| Compound | System | Theory | Remark | Ground-state q_Bader(Si) [e] | Q_Bader of Si (final state, incl. core-hole charge) [e] |
|---|---|---|---|---|---|
| clean 4H-SiC (11-20) | surface Si atom (bonded to 3 C, and to O of the adsorbate; level with the adsorbate-free surface's top heavy atom) beside reacted EtOH (split into C2H5O (on Si) and H (on C)), adsorption density 0.93 nm⁻² | r2SCAN on r2SCAN+rVV10 geometries | other products may be lower | 2.90 | 2.27 |